Calculated properties

Task: estimate the r²SCAN result for Y5Al3 in I4/mcm.
Answer: resistivity times mean free path along worst axis 59.5 ×10⁻¹⁶ Ω m² and spin polarisation of current 11 %

Task: estimate the r²SCAN result for tetragonal Al1 Mn2 V3 in P4mm.
Answer: resistivity times mean free path along worst axis 55.4 ×10⁻¹⁶ Ω m² and spin polarisation of current -20 %